Computed values

Crystal; Symmetry; Case; Method; Remark; Result
SnGe₄S₃Te₂; R3m, #160; +2.4% (0001) biaxial strain, out-of-plane dimension fixed; TPSS; -; hole effective mass m_h* harmonically averaged over directions 0.494 m0
C₂₀H₄₆N₂O₂Zn₂; P1̄, #2; -; rVV10; doubtful: the cell isn't fully relaxed; formation energy per atom -0.2 eV per atom
BeCu2SiTeSe3; P1; P1 order with 50% unlike pairs; PBEsol; -; V/N 21 Å^3/atom
C₁₀H₂I₂O₂S₂; P2₁/c, #14; at 3 GPa; rVV10; without LO-TO splitting; highest optical phonon frequency at Γ 3137 cm⁻¹
In₂Al₇; P3̄1m, #162; -; vdW-DF-cx; -; D(E) averaged from about 0.2 eV below to about 0.2 eV above E_F 0.373 states/eV per atom
NaZnBiSb; I4/mmm, #139; -; r²SCAN; -; bulk modulus B 26 GPa
PbSn₂Zn₂Te₅; I4mm, #107; -; PBEsol; -; D(E) averaged from about 0.2 eV below to about 0.2 eV above E_F 0.242 states/eV per atom
ZrCoAs; P4/nmm; on the lattice of ZrIrAs; PBEsol+DMFT; -; calculated bandgap energy 0.0 eV
Co6CdHg2Si3; Cmmm; -; PET-OMat-S (machine-learned potential); without LO-TO splitting; highest optical phonon frequency at Γ 365 cm⁻¹
Cr₃Si; Pm3̄n, #223; (001) in-plane biaxial strain of +3%; r²SCAN; -; "D(E) averaged from about 0.2 eV below to about 0.2 eV above E_F 0.681 states/eV per atom; half-trace of the in-plane stress tensor (compression negative) 15.18 GPa"
CdHgZnS₃; P3m1, #156; -; Stillinger-Weber (force field); -; V/N 23 Å^3/atom
YZnGa₂; P4/nmm, #129; -; PET-OMAD-S (machine-learned potential); without LO-TO splitting; highest optical phonon frequency at Γ 211 cm⁻¹
LuScNb₂Si₂; Ima2, #46; -; PBEsol; -; V/N 19 Å^3/atom
SrTlAlSe4; P4/nbm; -; PBEsol; -; V/N 29 Å^3/atom
ZrCr₂B₄; Immm, #71; -; PBEsol; doubtful: the average over energy may be far from the value at the Fermi level itself, and can even change the other way; D(E) averaged from about 0.2 eV below to about 0.2 eV above E_F 0.675 states/eV per atom
ZnIn₂SnSb₄; Fmm2, #42; -; SOGGA; -; V/N 32 Å^3/atom
CsLaGe₂O₆; P4/mmm, #123; keeping the CsLaSn₂O₆ lattice; r²SCAN; -; calculated bandgap energy 0.0 eV
CsNiRhCl₆; P3̄1m, #162; shear strain of +1.5% between the [112̄0] and [11̄00] directions; PBEsol; -; "maximum local spin moment 1.223 μ_B; energy difference ΔE with respect to the unstrained lattice 0.042 meV atom⁻¹; τ 0.076 GPa"
Co4PtAl5; P4/mmm; -; SevenNet-l3i5 (machine-learned potential); -; formation energy per atom -0.7 eV per atom
NiPbBr₆; R3̄, #148; -; PBEsol; -; V/N 27 Å^3/atom
CrCoF₆; R3̄, #148; -; SevenNet-0 (machine-learned potential); -; "elastic modulus C44 30.10 GPa; Poisson's ratio (Hill) 0.026; polycrystalline longitudinal elastic wave velocity v_l 3.909 km s⁻¹; v_t (polycrystal) 2.726 km s⁻¹; elastic-constant Debye temperature T_D 369.2 K"
LaCu2BiO2S2; Cmm2; -; SevenNet-0 (machine-learned potential); -; formation energy per atom -1.4 eV per atom
Cu₂VTe₃; P2₁/m, #11; -; rev-vdW-DF2; -; formation energy per atom -0.2 eV per atom
Cu₂Ag₇; P3̄1m, #162; at 12 GPa; EAM (force field); -; V/N 15 Å^3/atom
V3Mn2ReCo3Pt3; P-1; -1.5% biaxial strain in the (100) plane; r²SCAN; doubtful; total magnetic moment per atom 0.6 μB per atom
LaMnTiSi2; I-4m2; -; LDA; -; "D(E) averaged from about 0.2 eV below to about 0.2 eV above E_F 0.567 states/eV per atom; near-E_F spin polarization -42.26 %; G_H 54.20 GPa; VRH Young's modulus 141.0 GPa; elastic modulus C11 149.0 GPa; elastic modulus C12 108.8 GPa"
SrCuMnGe₂; I4̄m2, #119; ε_[001] = +3%, uniaxial; PBEsol; -; "D(E) averaged from about 0.2 eV below to about 0.2 eV above E_F 0.550 states/eV per atom; near-E_F spin polarization -4.72 %; maximum local spin moment 3.148 μ_B; magnetocrystalline anisotropy energy (MAE, easy axis positive) -0.011 meV atom⁻¹; magnetocrystalline anisotropy energy density (positive for an easy axis) -0.096 MJ/m³; M_orb for the most magnetic atomic species 0.013 μ_B"
Mg₃Mn₃Se₂Te₄; P3m1, #156; -; MACE-MPA-0 (machine-learned potential); -; bulk modulus B 37 GPa
Y₄AuAl₃; Pmm2, #25; -; r²SCAN; -; "density ρ 5.351 g/cc; average nearest-neighbor distance ⟨d_NN⟩ 2.910 Å; cell length a 3.890 Å; b lattice parameter 4.426 Å; c 11.42 Å; mean distance between the gold site and the 9 closest atoms 3.017 Å"
Na₂CuCl₃; I4/mmm, #139; -; SCAN; -; hole effective mass m_h* harmonically averaged over directions 1.381 m0
Hf₃Ti₃CN₂; P31m, #157; -; r²SCAN+D3(BJ)-ATM; -; V/N 14 Å^3/atom
Ca3Ag2Ga; P4/mmm; +2% biaxial strain in the (100) plane; LDA; -; D(E) averaged from about 0.2 eV below to about 0.2 eV above E_F 0.621 states/eV per atom